Computed values

Formula; Symmetry; Functional; Density of electronic states g(E) within roughly 0.4 eV on either side of the Fermi level [states/eV per atom]
Ca₅Cu₂In; Fmmm, orthorhombic; GAM; 0.721
Hf₃Zr₂C₂N₃; R3m, rhombohedral; DFT-PBEsol; 0.247